Calculated properties

Calculations on the gas-phase dissociative electron attachment e⁻ + OEt → HCHO + CH3⁻ (parent molecule: ethoxyl radical) with B2GP-PLYP-D3(BJ)//ωB97X-D3(BJ) (remark: not checked against measurements; a structure keeps a stray imaginary mode) yield a thermochemical threshold at 0 K of 0.51 eV.

Calculations on NBr(g) + e⁻ → N(g) + Br⁻(g) with ωB97M-V//ωB97X-D3(BJ) (remark: not checked against measurements) yield a thermochemical threshold at 0 K of -1.12 eV.

Calculations on dissociative electron capture by gaseous GaOBr to give GaBr + O⁻ with r2SCAN-D4//ωB97X-D3(BJ) (remark: not checked against measurements) yield a thermochemical threshold at 0 K of 1.81 eV.

Calculations on the gas-phase dissociative electron attachment e⁻ + InH(OEt) → In(OEt) + H⁻ with CCSD(T)//ωB97X-D3(BJ) (remark: not checked against measurements) yield a thermochemical threshold at 0 K of 0.10 eV.

With CCSD(T)//ωB97X-D3(BJ), we obtain for the gas-phase dissociative electron attachment e⁻ + SiH2(NEtMe) → SiH2⁻ + NEtMe (remark: not checked against measurements) a thermochemical threshold at 0 K of 1.88 eV.

Calculations on dissociative ionization of gaseous ZnCl(NH2) into Zn(NH2) + Cl⁺ + 2 e⁻ by electron impact with ωB97M-V//ωB97X-D3(BJ) (remark: not checked against measurements) yield a thermochemical threshold at 0 K of 17.61 eV.

With ωB97M-V//ωB97X-D3(BJ), we obtain for the process e⁻ + Si(OH)4 → Si(OH)3 + OH⁻ (dissociative attachment, gas phase) (remark: not checked against measurements) a thermochemical threshold at 0 K of 4.20 eV.

Calculations on the gas-phase ion-pair formation e⁻ + 4-MeOC6H4NH2 → C6H6NO⁺ (SMILES Nc1ccc([O])cc1) + CH3⁻ + e⁻ (parent molecule: 4-methoxyaniline) with PBE0-D3(BJ)//ωB97X-D3(BJ) (remark: not checked against measurements) yield a thermochemical threshold at 0 K of 9.57 eV.

With PBE0-D3(BJ)//ωB97X-D3(BJ), we obtain for the gas-phase dissociative ionization e⁻ + GaH(OH)2 → GaH(OH)⁺ + OH + 2 e⁻ (remark: not checked against measurements) a thermochemical threshold at 0 K of 11.61 eV.

With ωB97M-V//ωB97X-D3(BJ), we obtain for the gas-phase dissociative ionization e⁻ + CoO(OH) → CoO + OH⁺ + 2 e⁻ (remark: not checked against measurements) a thermochemical threshold at 0 K of 16.78 eV.

With CCSD(T)//ωB97X-D3(BJ), we obtain for the gas-phase dissociative ionization e⁻ + GaMe(OMe) → GaMe⁺ + OCH3 + 2 e⁻ (remark: not checked against measurements) a thermochemical threshold at 0 K of 10.23 eV.

Calculations on the gas-phase dissociative electron attachment e⁻ + As(iPr)Cl2 → AsCl2 + iPr⁻ with CCSD(T)//ωB97X-D3(BJ) (remark: not checked against measurements) yield a thermochemical threshold at 0 K of 2.80 eV.

With B2GP-PLYP-D3(BJ)//ωB97X-D3(BJ), we obtain for the gas-phase dissociative electron attachment e⁻ + Ru(CO)(CNMe) → Ru(CO) + CNMe⁻ (as loosely held pieces) (CNMe: methyl isocyanide) (remark: not checked against measurements; a ground state's spin is unsure) a thermochemical threshold at 0 K of 2.34 eV.

With PBE0-D3(BJ)//ωB97X-D3(BJ), we obtain for the gas-phase ion-pair formation e⁻ + AsH2Ph → AsHPh⁺ + H⁻ + e⁻ (remark: not checked against measurements) a thermochemical threshold at 0 K of 9.87 eV.

Calculations on the gas-phase dissociative ionization e⁻ + RhCp(chd) → Rh(chd) + Cp⁺ + 2 e⁻ (chd: 1,3-cyclohexadiene) with PBE0-D3(BJ)//ωB97X-D3(BJ) (remark: not checked against measurements) yield a thermochemical threshold at 0 K of 12.71 eV.

With PBE0-D3(BJ)//ωB97X-D3(BJ), we obtain for the O-loss channel forming TaF2⁻ in DEA to gaseous TaOF2 (remark: not checked against measurements; a ground state's spin is unsure) a thermochemical threshold at 0 K of 6.59 eV.

With B2GP-PLYP-D3(BJ)//ωB97X-D3(BJ), we obtain for the gas-phase dissociative ionization e⁻ + WH2Cl2 → WHCl2 + H⁺ + 2 e⁻ (remark: not checked against measurements) a thermochemical threshold at 0 K of 16.46 eV.

With r2SCAN-D4//ωB97X-D3(BJ), we obtain for the gas-phase dissociative ionization e⁻ + Ir(hfac)(cod) → Ir(cod)⁺ + hfac + 2 e⁻ (cod: 1,5-cyclooctadiene, hfac: hexafluoroacetylacetonato) (remark: not checked against measurements) a thermochemical threshold at 0 K of 11.30 eV.

With r2SCAN-D4//ωB97X-D3(BJ), we obtain for the gas-phase dissociative ionization e⁻ + TaCpCl4 → TaCpCl3 + Cl⁺ + 2 e⁻ (remark: not checked against measurements) a thermochemical threshold at 0 K of 16.42 eV.

With ωB97M-V//ωB97X-D3(BJ), we obtain for the gas-phase dissociative electron attachment e⁻ + SnMe(OH) → Sn(OH)⁻ + CH3 (remark: not checked against measurements) a thermochemical threshold at 0 K of 1.67 eV.

With r2SCAN-D4//ωB97X-D3(BJ), we obtain for the gas-phase ion-pair formation e⁻ + PbH2 → PbH⁺ + H⁻ + e⁻ (remark: not checked against measurements) a thermochemical threshold at 0 K of 8.83 eV.

With B2GP-PLYP-D3(BJ)//ωB97X-D3(BJ), we obtain for the gas-phase ion-pair formation e⁻ + SbI3 → SbI2⁺ + I⁻ + e⁻ (remark: not checked against measurements) a thermochemical threshold at 0 K of 6.89 eV.

With r2SCAN-D4//ωB97X-D3(BJ), we obtain for the gas-phase dissociative ionization e⁻ + La(vinyl)Cl2 → LaCl2⁺ + C2H3 + 2 e⁻ (remark: not checked against measurements) a thermochemical threshold at 0 K of 9.13 eV.

Calculations on the gas-phase dissociative ionization e⁻ + EtPO3H2 → CH3CH2P(O)OH⁺ + OH + 2 e⁻ (parent molecule: ethylphosphonic acid) with r2SCAN-D4//ωB97X-D3(BJ) (remark: not checked against measurements) yield a thermochemical threshold at 0 K of 12.28 eV.

Calculations on dissociative electron ionisation of an isolated Os(OH)2 molecule into Os(OH)⁺, neutral OH and 2 outgoing electrons with ωB97M-V//ωB97X-D3(BJ) (remark: not checked against measurements; a ground state's spin is unsure) yield a thermochemical threshold at 0 K of 12.71 eV.

With CCSD(T)//ωB97X-D3(BJ), we obtain for the gas-phase dissociative ionization e⁻ + OsF3 → OsF2⁺ + F + 2 e⁻ (remark: not checked against measurements) a thermochemical threshold at 0 K of 13.50 eV.

Calculations on the reaction MoCl2(CO)2(g) + e⁻ → MoCl2(CO)⁻(g) + CO(g) with ωB97M-V//ωB97X-D3(BJ) (remark: not checked against measurements) yield a thermochemical threshold at 0 K of -0.84 eV.

Calculations on the gas-phase dissociative ionization e⁻ + WCpH → WCp⁺ + H + 2 e⁻ with B2GP-PLYP-D3(BJ)//ωB97X-D3(BJ) (remark: not checked against measurements; a ground state's spin is unsure) yield a thermochemical threshold at 0 K of 9.82 eV.

With PBE0-D3(BJ)//ωB97X-D3(BJ), we obtain for the reaction Ti(NH2)2(g) + e⁻ → Ti(NH2)⁻(g) + NH2(g) (remark: not checked against measurements) a thermochemical threshold at 0 K of 3.37 eV.

Calculations on electron-impact cracking of XeF3 gas to XeF2⁺ + F + 2e⁻ with PBE0-D3(BJ)//ωB97X-D3(BJ) (remark: not checked against measurements) yield a thermochemical threshold at 0 K of 12.48 eV.

With B2GP-PLYP-D3(BJ)//ωB97X-D3(BJ), we obtain for the gas-phase dissociative ionization e⁻ + GeCl2(C2H4) → GeCl(C2H4)⁺ + Cl + 2 e⁻ (remark: not checked against measurements) a thermochemical threshold at 0 K of 10.65 eV.

With B2GP-PLYP-D3(BJ)//ωB97X-D3(BJ), we obtain for the gas-phase dissociative ionization e⁻ + Hmmp → CH3OCH2C(CH3)2⁺ + OH + 2 e⁻ (parent molecule: 1-methoxy-2-methyl-2-propanol) (remark: this method's mean absolute error is over its lab check's limit) a thermochemical threshold at 0 K of 10.65 eV.